Mg2AuZn3 intermetallic [Fmmm] by DFT-r2SCAN -> lattice parameter a 5.999 angstrom, b 8.771 angstrom, lattice constant c 15.28 angstrom
(001) CaFeGe2O6 surface [C2/c], 10.4 Å thick layer by DFT-PBEsol -> magnetic moment per atom 0.40 μB/atom
yttrium silver selenide (YAgSe2) [P2/m] by DFT-PBEsol -> hole effective mass mh* harmonically averaged over directions 0.306 m0, GH 20.05 GPa, Hill Young's modulus EH 53.32 GPa, highest Γ-point phonon frequency of the simulation cell 206.4 cm^-1, Poisson's ratio (Voigt–Reuss–Hill average) 0.330, longitudinal sound velocity vl (polycrystalline) 3.669 km s⁻¹
zinc diarsenide (ZnAs2) [P4_32_12], (001) slab, 19.3 Å thick layer by DFT-r2SCAN -> surface energy per unit area 0.43 J m-2
(110) Zr3CAs surface [Cmcm], 6.6 Å thick layer by PET-OMAD-S (machine-learned potential) -> surface energy per unit area 2.21 J m-2
V4SbSe8 [I-4m2], neutral vanadium antisite on the selenium site (7-fold site), 26 atoms/cell by PBEsol+DMFT (remark: doubtful: a label or description may not fit the structure that was computed) -> long-time d-shell moment in the paramagnet (maximum over sites) 1.500 μ_B, largest instantaneous d-shell moment m_inst 2.285 μ_B
Cu3Sn intermetallic [I4/mmm], neutral tin-site vacancy, 32 atoms/cell by DFT-PBEsol (remark: doubtful) -> density of electronic states g(E) within roughly 0.4 eV on either side of the Fermi level 0.244 states/eV per atom
V2PdCu [P4/mmm] by DFT-PBEsol -> density of electronic states g(E) within roughly 0.4 eV on either side of the Fermi level 1.012 states/eV per atom
Y12In3Al [P4/mmm] by DFT-r2SCAN -> lattice parameter a 4.841 angstrom, lattice constant c 19.39 angstrom
La2RhSn4 [Amm2], (110) surface, 8.1 Å film by optB88-vdW -> workfunction 3.66 eV
Ir8Co intermetallic [I4/mmm], neutral iridium-site vacancy (next to 1 Co and 11 Ir), 27-atom supercell, Ir-rich conditions by DFT-r2SCAN -> E_f 1.40 eV
NiCu2Sn4 intermetallic [R-3m] by r2SCAN+rVV10 -> cell volume per atom 19.2 Å³ per atom